First-principles data

* intermetallic Rh₂Pd₂HgGa₃ (P4/mmm, #123): r2SCAN meta-GGA shear modulus 45 GPa, Young's modulus 122 GPa
* MoFeSi (molybdenum iron silicide) (F4̄3m, #216), (110) surface plane, no spin: r2SCAN meta-GGA surface energy 2.99 J/m2
* Ba₃In₂As₄ (barium indium arsenide) (C2/c, #15), (101) surface plane: the study of adsorption in HSE06+D4 (starting from r²SCAN+rVV10's structures) adsorption energy of S by HSE06+D4 -0.83 eV
* Y4N3F3 (I213), neutral N vacancy, N-rich: r2SCAN meta-GGA formation energy 3.68 eV
* Mn2Ru3Si (Immm), (121) surface: r2SCAN meta-GGA surface energy 2.67 J/m2
* Cu2CdGe4S10 (I-42d): HSE06 hybrid DFT calculated band gap 2.40 eV
* intermetallic La₇Mg (Fm3̄m, #225): r2SCAN meta-GGA volume 35.0 Å³/atom
* BaMn₂Co₄As₄ (barium manganese cobalt arsenide) (I4/mmm, #139): r2SCAN meta-GGA largest atomic moment 3.81 μB, magnetisation 0.00 T, size of the spin polarisation at Fermi level 0.00 %, lead of parallel spins over the best other order -83 meV per magnetic atom
* Tl₁₅Sr₁₆AuBr₃₂Cl₁₆ (P2, #3): r2SCAN meta-GGA density 4.72 g/cm³, energy above competing phases 41 meV/atom, cohesive energy 3.51 eV/atom
* ZnC2O4 (P21/c): r2SCAN meta-GGA magnetic moment 0.00 μB/atom
* Cs₂Sr₂TiNb₂O₁₀ (Fmm2, #42): r2SCAN meta-GGA formation energy -3.02 eV/atom
* Ba₄MgTeO₈ (Cmmm, #65): r²SCAN+rVV10 volume 15.7 Å³/atom
* Mg₆TiO₈ (magnesium titanium oxide) (Fm3̄m, #225), (311) surface plane: r2SCAN meta-GGA (remark: on (311), C next to Mg, H to Mg and O) barrier to splitting gaseous CH4 in r2SCAN 0.07 eV, barrier to splitting adsorbed CH4 in r2SCAN 0.42 eV, transition-state energy for splitting CH4 in r2SCAN 0.07 eV
* Ca2YAgAsBr5 (P-3m1): r²SCAN+rVV10 density 4.24 g/cm³, energy above competing phases 29 meV/atom, cohesive energy 4.12 eV/atom
* CsK₂TaSe₄ (cesium potassium tantalum selenide) (Ama2, #40): r²SCAN+rVV10 formation energy -1.31 eV/atom
* Ge₄Si₅O₁₈ (C2, #5): r2SCAN meta-GGA magnetic moment 0.00 μB/atom
* Ga₂GeO₅ (P6/m, #175): r2SCAN meta-GGA shear modulus 29 GPa, Young's modulus 75 GPa
* Ta₄₈Ge₁₅S (P1, #1): r2SCAN meta-GGA shear modulus 82 GPa, Young's modulus 219 GPa
* TlCd2O2(BO3) (C2/m): r2SCAN meta-GGA (remark: no self-trapped carrier was found) electron self-trapping energy 0.00 eV
* BaSrCu₂TeSeF₂ (P4/nmm, #129): HSE06 hybrid DFT formation energy -2.17 eV/atom
* Mo₃Ga₂C (molybdenum gallium carbide) (P4₁32, #213): r2SCAN meta-GGA formation energy -0.07 eV/atom
* TlRu₂O₆ (thallium ruthenium oxide) (Fd3̄m, #227): r2SCAN meta-GGA formation energy -0.95 eV/atom
* CsNa2Sb (Pmmn): HSE06+D3 calculated least direct gap 1.29 eV, calculated band gap with spin-orbit coupling 1.17 eV, density 3.62 g/cm³, energy above competing phases 27 meV/atom
* CsCa₂Cl₅ (cesium calcium chloride) (P1̄, #2): r²SCAN+rVV10 density 2.30 g/cm³, energy above competing phases 56 meV/atom, cohesive energy 4.15 eV/atom
* Pb₂Mn₅O₁₂ (lead manganese oxide) (P1̄, #2): r²SCAN+rVV10 largest atomic moment 2.51 μB, magnetisation 0.00 T, lead of parallel spins over the best other order -4 meV per magnetic atom
* CsMgAlH₆ (cesium magnesium aluminum hydride) (Imma, #74): r2SCAN meta-GGA calculated band gap 4.14 eV
* ReAu11Bi6Sb12Te6 (P3): r2SCAN meta-GGA formation energy -0.04 eV/atom
* Hf2Co3Be (R-3m): r2SCAN meta-GGA (remark: the magnetic order is undecided) largest atomic moment 1.24 μB, magnetisation 0.40 T, size of the spin polarisation at Fermi level 29 %, lead of parallel spins over the best other order 2 meV per magnetic atom
* Mg₂HfTiO₆ (magnesium hafnium titanium oxide) (R3, #146): r²SCAN+U calculated least direct gap 4.28 eV, calculated band gap with spin-orbit coupling 4.17 eV
* GaTiO3F (P4/m), (100) surface: r2SCAN meta-GGA ionization potential 7.97 eV
* Sb(BF₄)F₄ (Cmcm, #63): r²SCAN+rVV10 magnetic moment 0.00 μB/atom
* La₁₀Os₇Ir₃Si₁₀ (lanthanum osmium iridium silicide) (Pmm2, #25): r2SCAN meta-GGA magnetic moment 0.00 μB/atom